Formula & Symmetry & System & Method & Remark & Result \\
\hline
a-InGaZnO (In:Ga:Zn = 4:2:3) & - & O atom (bonded to 3 In; 3.48 Å from the defect) at an O vacancy (charge +2; the missing O was bonded to 2 In, 1 Ga and 1 Zn; nearest metals Ga at 2.1 Å, In at 2.4 Å, In at 2.5 Å, Zn at 2.7 Å and In at 3.0 Å) & HSE06 on r2SCAN geometries & such values missed their lab check; a learned potential made the glass & ¹⁷O quadrupolar coupling constant C_Q 5.87 MHz \\
OH-covered (0001) face of α-Al$_{2}$O$_{3}$ bearing 15.3 bridging OH groups per square nanometre & - & ordered monolayer of the aminosilane C14H16F17NSi (O-H* + R-SiMe2(NMe2) → O-SiMe2R* + HNMe2, R = 1H,1H,2H,2H-perfluorodecyl) & BEEF-vdW on rev-vdW-DF2 geometries & not checked against measurements; a small difference, which magnifies errors & grafting energy per additional molecule between grafting densities of 2.04 and 2.56 nm⁻² (negative = favourable) -0.5 eV; grafting energy per additional molecule between grafting densities of 2.56 and 3.41 nm⁻² (negative = favourable) 8.3 eV \\
gas-phase dissociative electron attachment e⁻ + InH2Me → InHMe⁻ + H & - & - & r2SCAN-D4//ωB97X-D3(BJ) & not checked against measurements & thermochemical threshold at 0 K 1.70 eV \\
adlayer of WCp on Si-terminated tetragonal WSi2(112) & - & 1.24 nm² cell & rev-vdW-DF2 & not checked against measurements & average formation energy per adsorbate with respect to solid W, CH$_{4}$ gas and H$_{2}$ gas, 0.8 adsorbates/nm² 3.85 eV; average formation energy per adsorbate with respect to solid W, CH$_{4}$ gas and H$_{2}$ gas, 1.6 adsorbates/nm² 3.87 eV; average formation energy per adsorbate with respect to solid W, CH$_{4}$ gas and H$_{2}$ gas, 2.4 adsorbates/nm² 3.92 eV; average formation energy per adsorbate with respect to solid W, CH$_{4}$ gas and H$_{2}$ gas, 3.2 adsorbates/nm² 3.96 eV; average formation energy per adsorbate with respect to solid W, CH$_{4}$ gas and H$_{2}$ gas, 4.0 adsorbates/nm² 4.53 eV \\
monoclinic HfO2 & P21/c & vacancy of O next to a vacancy of O, charge -3, spin 1/2, on the O site with 4 Hf at a mean 2.20 Å and the O site with 4 Hf at a mean 2.20 Å, about Ci symmetry, nucleus: O with 3 Hf at 1.99 to 2.38 Å, 4.67 Å from the atom with the most spin, mean of 2 alike & r2SCAN on HSE06 geometries & in a test radical the isotropic part was over 25% off the all-electron value & isotropic ¹⁷O HFCC -4.72 MHz; anisotropic ¹⁷O hyperfine coupling constant b (A∥ = a + 2b) -0.48 MHz \\
Ti-doped m-ZrO$_{2}$ (P21/c), 6.25 cat% Ti & - & clamped to the polar phase's (111) plane at -1% biaxial strain, in its own lowest orientation, one quasi-random Zr30Ti2O64 cell & DFT-PBEsol & not checked against measurements; the monoclinic phase is strongly distorted & relative energy with respect to the ferroelectric Pca2_1 film 6.2 meV per formula unit \\
SiClI$_{3}$(ads) → SiClI$_{2}$(ads) + I(ads) on Si-terminated TaSi$_{2}$(10-12) & - & - & RPBE//rev-vdW-DF2 & the reactant is unbound in this method, so this means little & forward activation barrier from the adsorbed reactant 0.12 eV \\
amorphous SiBCN network in which 8% of the atoms are hydrogen (simulation cell Si$_{28}$B$_{24}$N$_{54}$C$_{8}$H$_{10}$) & - & reaction Si-C + HF → Si-F + H-C of one molecule with one Si-C bond, at one 1.82 Å bond picked for a low transition state, with the attacked Si bonded to 3 N and 1 C, and the leaving C to 1 B and 2 Si at angles of 106° and 133° to the bond & PBE0-D3(BJ) on r2SCAN+rVV10 geometries & the glass is a bond-switching model; this glass's gap and easiest reactions may be those of defects; the attacked bond doesn't fully break & calculated E$_{g}$(Γ) at the transition state 4.55 eV; calculated supercell band gap at Γ in the product state 4.32 eV \\
Ru_5/W$_{2}$N(001), tetragonal β-Mo$_{2}$N prototype, unterminated & - & lowest flat-lying form & DFT-PBEsol & the surface is metastable, as it has a lower form & d$_{min}$(Ru-Ru) in the cluster 2.70 Å; d$_{min}$(N_surf) 1.90 Å; Bader net charge on the supported cluster (positive = electron-deficient) -2.37 e; Σm_Hirshfeld over the cluster atoms (spin only) 0.0 Bohr magnetons; adhesion energy of the cluster to the support, without cluster relaxation energy (positive = attractive) 25.93 eV \\
gas-phase dissociation TiCl4(PMe3)⁺ → TiCl3(PMe3) + Cl⁺ & - & - & ωB97M-V//ωB97X-D3(BJ) & not checked against measurements & dissociation energy (T = 0 K) 7.72 eV \\
the gas-phase reaction MoO2Br2 + Si(NH2)4 → MoO2(NHSi(NH2)3)Br + HBr & - & second reactant: a molecular model of an amino group; surface modeled: silicon nitride & CCSD(T)//ωB97X-D3(BJ) & not checked against measurements; the pair has a much lower bound form, so the molecule may stay on the site instead; the new group bends back onto the metal, which a surface may not allow & enthalpy change from reactants to products at 298 K 5.2 kJ/mol \\
Nb–ligand bond breaking in Nb(N(CH$_{3}$)$_{2}$)4* to form Nb(N(CH$_{3}$)$_{2}$)3* and N(CH$_{3}$)$_{2}$* on the Si-terminated NbSi$_{2}$(10-12) slab & - & - & rev-vdW-DF2 & - & d$_{TS}$(Nb-N), breaking bond 2.94 Å; modulus of the imaginary harmonic frequency of the transition structure on a rigid slab 176 1/cm; Bader charge on the adsorbate in the transition state (net) -0.61 e; ZPE correction to the forward barrier -0.02 eV \\
1L-MoS$_{2}$ & - & recoil ejection of S from the surface, kick 25° from the outward normal at a random open azimuth to the S atom, which has 3 S-Mo bonds to the surface and is outermost, 1.40 nm² cell at 0 K & DFT-r2SCAN & - & mean length of its S-Mo bonds to the surface (before the kick) 2.40 Å; net Bader charge of the kicked sulfur atom prior to recoil -0.57 e; average net atomic charge (Bader) per Mo atom bonded to it before the recoil is applied 1.13 e \\
gas-phase reaction Mn2(CO)10 → 2 Mn(CO)5 & - & - & a collision-limit estimate on CCSD(T)//PBE0-D3(BJ) & not checked against measurements; a large T1 diagnostic; the dimer is a loose pair & common logarithm of an upper bound on the high-pressure-limit rate constant in s⁻¹ at 200 °C -1.2; common logarithm of an upper bound on the high-pressure-limit rate constant in s⁻¹ at 300 °C 2.7; common logarithm of an upper bound on the high-pressure-limit rate constant in s⁻¹ at 400 °C 5.4 \\
gas-phase reaction Mn(hfac)2 + H2O → Mn(OH)(hfac) + Hhfac & - & hfac: hexafluoroacetylacetonato & ωB97M-V//PBE0-D3(BJ) & not checked against measurements & reaction enthalpy change, ΔH$_{rxn}$ (298 K) 125.0 kJ/mol; G(products) − G(reactants) at 298 K and 1 bar 107 kJ/mol; G(products) − G(reactants) at 500 K and 1 bar 93 kJ/mol; G(products) − G(reactants) at 700 K and 1 bar 78 kJ/mol \\
an N vacancy in a stack of monoclinic ZrO2(010) between TiN(001) electrodes with 5.5 more O per nm² & - & 4.3 Å inside the electrode from interface 1, at a site bonded to 6 Ti, 9.2×10¹³ per cm² & DFT-PBEsol & one site in one model; only its sign was checked against measurements & electron injection barrier shift (positive = EWF increase) 0.02 eV \\